Computed values

Task: estimate the r2SCAN+D3(BJ) result for tetradymite-type Bi2SeTe2 in R-3m, #166 (uniaxial strain ε = -1.5% along [1-100]).
Answer: energy difference ΔE with respect to the unstrained lattice 1.350 meV per atom and uniaxial stress (tension positive) -0.859 GPa

Q: What does PET-MAD-S 1.6 (machine-learned potential) give for SSeTlY in P-6m2, #187 (uniaxial strain ε = -3.6% along [0001])?
A: The energy difference ΔE with respect to the unstrained lattice is 6.778 meV per atom and the uniaxial stress (tension positive) is -2.151 GPa.

Task: estimate the DFT (PBEsol) result for GaAl2PAs2 in I-4m2 (+2.4% biaxial strain in the (001) plane).
Answer: energy difference ΔE with respect to the unstrained lattice 8.526 meV per atom and average of the two in-plane principal stresses (tension taken as positive) 2.583 GPa

Q: What does optB88-vdW give for Te in P3121 (+3% shear strain between [0001] and [1-100])?
A: The energy difference ΔE with respect to the unstrained lattice is 3.480 meV per atom and the shear stress is 1.094 GPa.

Task: estimate the PET-OMAD-S (machine-learned potential) result for tetragonal SiS2 in I-42d (+3.38% shear strain between [110] and [001]).
Answer: energy difference ΔE with respect to the unstrained lattice 2.408 meV per atom and shear stress 1.044 GPa

Q: What does PET-OMat-S (machine-learned potential) give for alpha-zinc diphosphide (uniaxial strain ε = -2.25% along [001])?
A: The energy difference ΔE with respect to the unstrained lattice is 3.017 meV per atom and the uniaxial stress (tension positive) is -2.120 GPa.

Task: estimate the r2SCAN+rVV10 result for orthorhombic germanium telluride ((001) in-plane biaxial strain of +3%, no out-of-plane cell relaxation).
Answer: energy difference ΔE with respect to the unstrained lattice 10.34 meV per atom and average of the two in-plane principal stresses (tension taken as positive) 1.840 GPa

Task: estimate the DFT (PBEsol) result for GeSi3 in P-4m2 (+1.6% uniaxial strain along [100]).
Answer: energy difference ΔE with respect to the unstrained lattice 2.436 meV per atom and uniaxial stress (tension positive) 2.351 GPa